Simulation summary

[PBEsol on HSE06 geometries] wurtzite AlN, Si_Al–V_N, charge -3, spin 1/2, about Cs symmetry, nucleus: Al with 3 N at 1.91 to 1.93 Å and 1 Si at 2.35 Å, 2.35 Å from the atom with the most spin (remark: the isotropic part lacks core polarization): a_iso(²⁷Al) = -17.4 MHz, axial part b of the aluminum-27 hyperfine interaction (A∥ = A_iso + 2b) = 1.36 MHz